Calculations on a neutral Ag self-interstitial in Ag3Br2I in P-3m1, no. 164 (24-atom supercell, referenced to the pure elements) with MACE-MPA-0 (machine-learned potential) yield a formation energy of 0.88 eV.
Calculations on TiSiO4 (titanium orthosilicate) in Pmn21, no. 31 with MACE-MPA-0 (machine-learned potential) yield a formation energy of -2.93 eV/atom.
Calculations on NiRuSi4 in C2/m, no. 12 with MACE-MPA-0 (machine-learned potential) (remark: without LO-TO splitting) yield a highest zone-center phonon of 371 cm-1.
With HSE06@PBE, we obtain for a (010)-oriented surface of GeO4Si in Cmmm, no. 65 (thickness t = 9.2 Å) an electron affinity of 5.12 eV.
With r2SCAN+D3(BJ), we obtain for a (010)-oriented surface of GaInN2 in Cm, no. 8 (thickness t = 5.0 Å) an ionization potential of 5.52 eV.
Calculations on a (100)-oriented surface of rutile vanadium dioxide (thickness t = 6.9 Å) with DFT-PBE yield a density of states within about 0.2 eV of the Fermi level of 0.412 states/eV per atom, a spin polarisation near the Fermi level of 95.69 % and a largest spin moment on one atom of 1.486 μB.
Calculations on a thin (111)-oriented layer of GaNi3 (≈8 Å thick, Ga → Si substitution at the outermost Ga sites) with DFT-PBEsol yield a work function of 4.95 eV.
Calculations on a sheet of WMoAs2I2 with DFT (LDA) yield a density of states within about 0.4 eV of the Fermi level of 0.459 states/eV per atom.
Calculations on CoNi6PtSi8 in Pm, no. 6 with PET-OMat-S (machine-learned potential) yield a shear modulus (Hill average) of 67.73 GPa, a Young's modulus (Hill average) of 179.4 GPa, a highest zone-centre vibration of the computed cell of 435.3 cm⁻¹, an energy of mixing from PtNi3Si4 and CoNi3Si4 in the Pm structure of -3.534 meV/atom, a Poisson's ratio (Hill average) of 0.325 and a longitudinal speed of sound in a polycrystal of 6.148 km/s.
Calculations on a Fe dopant on a Zn site (next to 3 S and 1 Se) in SSeZn2 in P3m1, no. 156 (1 in every 16 substituted) with DFT-r2SCAN yield a lattice constant a of 3.904 Å, a lattice constant c of 12.82 Å, a mean distance from the doped site to its 4 nearest neighbours of 2.387 Å and a change in volume per atom of 0.061 %.
Calculations on a (001)-oriented surface of B20 nickel monosilicide (thickness t = 6.7 Å) with DFT-PBEsol yield a mean distance to the nearest neighbour of 2.302 Å, a distance between the film's outermost nuclei of 5.314 Å and a shortest distance between two atoms of 2.270 Å.
Calculations on a (11-20)-oriented surface of CGeSiSn in P3m1, no. 156 (thickness t = 3.7 Å) with rev-vdW-DF2 yield an electron affinity of 3.93 eV.
Calculations on the neutral O vacancy (next to 1 W) in MoO6W in P4mm, no. 99 (32-atom supercell, referenced to the pure elements) with DFT-PBEsol yield a formation energy of 3.28 eV.
Calculations on a neutral Al vacancy (site 2 of 2) in ScBiAl2O6 in R3 (40-atom cell, from the pure elements) with PET-OMat-S (machine-learned potential) yield a formation energy of 9.27 eV.
Calculations on a thin (001)-oriented layer of HfC (hafnium carbide) (≈12 Å thick, Hf → Zr substitution at the outermost Hf sites) with DFT-PBEsol yield a work function of 4.06 eV.
With DFT-PBE, we obtain for the (100) surface of cementite (Fe3C) in Pnma (12.5 Å film) a work function of 4.14 eV.
Calculations on AlGaIn2Sb4 in P-42m, no. 111 with rSCAN (remark: doubtful: it includes the strain energy of another functional's geometry) yield an energy of mixing from InAlSb2 and InGaSb2 in the P-4m2 structure of 1.071 meV/atom.
Calculations on a neutral Se vacancy (site 3 of 3) in Ta2W2S5Se3 in Cm (24-atom cell, from the pure elements) with PBE+D3(BJ) yield a formation energy of 2.75 eV.
With DFT-r2SCAN, we obtain for a (111)-oriented surface of face-centered cubic palladium (thickness t = 9.0 Å) (remark: doubtful: it includes the strain energy of another functional's geometry) a surface energy of 1.52 J/m2. Experiment gives Pd (fcc, Fm-3m) a mean surface energy of 2.1 J/m².
With HSE03, we obtain for BiMnSbTe4 in R3m, no. 160 a computed band gap of 0.35 eV.
With DFT (LDA), we obtain for Al2GaO6Sc in R3, no. 146 a formation energy of -3.20 eV/atom.
Calculations on BiSbTe in P3m1, no. 156 with DFT-PBEsol yield a volume of 32.4 Å³/atom.
Calculations on a (110)-oriented surface of cubic potassium hexafluorosilicate in Fm-3m, no. 225 (thickness t = 5.7 Å) with DFT-PBEsol yield an electron affinity of 1.38 eV.
Calculations on a (100)-oriented surface of Pb3STe2 in I4/mmm, no. 139 (thickness t = 8.9 Å) with r2SCANh yield an ionization potential of 5.05 eV.